{"formula": "reaction Ni(EtCp)2* → Ni(EtCp)* + (EtCp)* on Ni-terminated δ-Ni2Si(100) (axes b < a < c)", "xc": "rev-vdW-DF2", "remark": "this method puts whole depositions too far uphill", "ΔE of reaction with adsorbates at infinite separation [eV]": -2.55}
{"formula": "SiH4* on Co(0001)", "xc": "optB88-vdW//rev-vdW-DF2", "remark": "the same calculation in rev-vdW-DF2 missed its lab check; some starts fell apart, so it may be short-lived", "adsorption energy, with more negative values meaning stronger binding [eV]": -1.65}